First-principles data

compound & symmetry & system & theory & remark & result & observed \\
\hline
B20 cobalt monosilicide & - & - & DFT (PBE) & - & lattice constant a 4.429 Å; density ρ 6.652 g/cm3; average nearest-neighbor distance ⟨d$_{NN}$⟩ 2.316 Å; smallest interatomic separation 2.316 Å & a = 4.45 Å (cP8), density 6.5 g/cm³ (B20) \\
gallium(III) antimonide & - & (110) surface plane, 10.7 Å film & hybrid DFT (HSE06) & - & electron affinity 3.83 eV & electron affinity 4.06 eV (single crystal, (110) face, photoelectric threshold minus gap) \\
In$_{2}$CS & R3m, rhombohedral & (11$\bar{2}$0) surface plane, 5.8 Å film & WC & - & electron affinity 4.35 eV & - \\
Hf$_{3}$C$_{2}$N & I4/mmm, tetragonal & - & MACE-MPA-0 (machine-learned potential) & - & elastic stiffness coefficient c$_{44}$ 194.2 GPa & - \\
tungsten(IV) telluride & - & Bi$_\text{W}$ in a sheet, under -0.75% of biaxial strain in its plane, 14.3% Bi & revPBE & doubtful: the moment doesn't fit the electron count, so bands are partly filled on this k-mesh & net spin magnetization integrated over the cell 0.556 μB; maximum spin magnetic moment on a single atom 0.028 μB & - \\
MoFe2Al & I4/mmm & neutral Al vacancy, 32-atom cell & DFT (r2SCAN) & - & N(E) within ~0.4 eV of E$_{F}$ 0.567 states/eV per atom; net spin magnetization integrated over the cell 0.003 μB; maximum spin magnetic moment on a single atom 2.416 μB & - \\
CsLaNF & R3m, rhombohedral & - & PET-MAD-S 1.6+D3(BJ) (machine-learned potential) & - & ΔE$_{f}$ -2.12 eV atom⁻¹ & - \\
BiSbSeTe$_{2}$ & Cm, monoclinic & - & DFT (PBE) & - & lowest zone-center optical phonon frequency (negative if imaginary) 31.97 cm^-1 & - \\
GeSi$_{3}$O$_{8}$ & Pmmm, orthorhombic & neutral Vac$_\text{O}$ (site 3 of 4), 36-atom cell & HSE06@PBE & - & computed maximum bandgap in the neighbourhood of the Fermi energy 4.657 eV; computed energy separation between the highest filled and lowest empty states 4.657 eV & - \\
LaSO & Cmce & (110) surface, 10.9 Å film & SevenNet-0 (machine-learned potential) & - & surface formation energy 0.72 J m⁻² & - \\
MgZnO2 & R-3m & (11-20) surface, 6.1 Å film & DFT (PBE) & - & VBM depth below vacuum 4.95 eV & - \\
In$_{2}$Ga$_{3}$As$_{2}$N$_{3}$ & C2, monoclinic & - & PET-MAD-S 1.6 (machine-learned potential) & - & polycrystalline longitudinal sound velocity 5.419 km/s; transverse elastic wave velocity in the polycrystal 2.995 km/s; Debye temperature from elastic constants 386.6 K & - \\